Computed values

Calculations on Ni3Sb in Pm-3m, cubic with PBEsol+SOC yield a near-Fermi-level density of states (DOS, window half-width ≈ 0.2 eV) of 0.898 states/eV per atom.
With DFT-PBEsol, we obtain for HfGeTe in P4/nmm (remark: doubtful) a near-Fermi-level density of states (DOS, window half-width ≈ 0.2 eV) of 0.155 states/eV per atom.